diamond cubic Si (Fd-3m), S on Si's site next to interstitial Ni, net spin 0 μB at charge +2 and 1 μB at charge +1 by HISS (remark: this method missed its lab check) → trap level Et − Ev (+2/+1) 0.65 eV, trap depth Ec − Et (+2/+1) 0.77 eV